Q: What does r2SCAN+rVV10 give for an Au substitutional on Co (Au_Co) (site 5 of 5) in Ru₂Co₅Cu₅ (#156) (x_Au = 20%)?
A: The density of states within about 0.4 eV of the Fermi level is 0.667 states/eV per atom, the spin polarisation near the Fermi level is -10.15 %, the net spin moment of the cell is 8.419 μB and the largest spin moment on one atom is 1.988 μB.

Q: What does MS-B86bl give for P substituting for Se (site 1 of 2) in Nb2MoSe2Te4 (P3m1) (1 in 8) (remark: doubtful: the cells may differ in a second way, such as a distortion that only some of them made, so their differences needn't come from the stated change)?
A: The density of states within about 0.4 eV of the Fermi level is 0.641 states/eV per atom.

Q: What does HSE give for an O substitutional on N (O_N) in LaNiN (#131) (on 1 of 8 sublattice sites)?
A: The density of states within about 0.4 eV of the Fermi level is 0.186 states/eV per atom.

Q: What does r²SCAN give for Sc₈CS₄ (#166)?
A: The density of states within about 0.4 eV of the Fermi level is 0.538 states/eV per atom.

Task: estimate the r²SCAN result for a neutral Ru interstitial (Ruᵢ) in BaRuSbO₆ (#149) (27-atom host supercell).
Answer: net spin moment of the cell 7.001 μB and largest spin moment on one atom 1.657 μB

Q: What does HSE give for La₂Pd₃AgP₄ (#21)?
A: The density of states within about 0.4 eV of the Fermi level is 0.260 states/eV per atom.

Task: estimate the HSE result for the (100) surface plane of LaRh₂Si₂N (#139) (film thickness 4.0 Å).
Answer: calculated band gap 0.00 eV

Task: estimate the optB88-vdW result for the (001) surface plane of SrPt₂Zn₄ (#136) (film thickness 10.3 Å) (remark: doubtful).
Answer: work function 3.43 eV

Task: estimate the HSE result for Mg₈ScPt₆ (#148).
Answer: density of states within about 0.4 eV of the Fermi level 0.324 states/eV per atom

Q: What does HSE give for double perovskite Sr₂CuWO₆?
A: The calculated band gap is 2.92 eV.

Q: What does r2SCAN+D3(BJ) give for Al₂Ga₄Te₃S₃ (#8)?
A: The formation energy is -0.63 eV per atom.

Task: estimate the r²SCAN result for a neutral Ag monovacancy (V_Ag) in ScAgZrS₄ (#74) (28-atom host supercell).
Answer: mean outward shift of the defect site's first shell of neighbours -0.038 Å and largest shift of a host atom 0.091 Å